Simulation summary

orthorhombic In5PdCa6 [Immm]; r2SCAN; shortest Ca–Pd distance: 3.12 Å; shortest Ca–In distance: 3.22 Å
tetragonal SnMgSc6 [P4/mmm]; r2SCAN; distance between nearest scandium atoms: 3.19 Å; shortest Sc–Sn distance: 3.19 Å; shortest Sc–Mg distance: 3.20 Å
cubic In7Te [Fm-3m]; r2SCAN; distance between nearest indium atoms: 3.41 Å; shortest In–Te distance: 3.41 Å
tetragonal AuCl [P42/ncm]; r2SCAN+rVV10; shortest Au–Cl distance: 2.33 Å
monoclinic Li4FeO9P2 [C2/m]; r2SCAN+U; shortest P–O distance: 1.50 Å; shortest Fe–O distance: 1.81 Å; shortest Li–O distance: 1.81 Å
orthorhombic Al3Sr3Ge2 [Cmcm]; r2SCAN; distance between nearest aluminum atoms: 2.50 Å; shortest Al–Ge distance: 2.53 Å; shortest Sr–Al distance: 3.25 Å; shortest Sr–Ge distance: 3.28 Å
orthorhombic Ga2RuMg [Cmcm]; r2SCAN; shortest Ru–Ga distance: 2.53 Å; shortest Mg–Ru distance: 2.72 Å
orthorhombic Au3Sb [Pnma]; r2SCAN; distance between nearest gold atoms: 2.78 Å; shortest Au–Sb distance: 2.84 Å
tetragonal Ag2CaF8 [I422]; r2SCAN; shortest Ag–F distance: 1.93 Å; shortest Ca–F distance: 2.36 Å
Au2PtIn [I-4m2]; r2SCAN; shortest Au–In distance: 2.89 Å; shortest Au–Pt distance: 2.89 Å
orthorhombic ZnCo3Mn2 [Cmmm]; r2SCAN; shortest Co–Zn distance: 2.46 Å; shortest Mn–Co distance: 2.49 Å
rhombohedral ZnPt8La3 [R3m]; r2SCAN; distance between nearest platinum atoms: 2.71 Å; shortest Pt–Zn distance: 2.74 Å; shortest La–Pt distance: 3.04 Å